ZrInAl2 (P4/mmm) / LAK / calculated band gap: 0.0 eV